Simulation summary

At the r2SCAN level, nitrogen on the sulfur site (N(S)) in 2H-WS2 [P6_3/mmc] (2H structure, cell fixed at measured values, net charge 0, local symmetry C_3v) shows an average distance between the defect N atom and 3 neighboring W atoms of 2.011 Å and a net spin magnetic moment of 1 μB.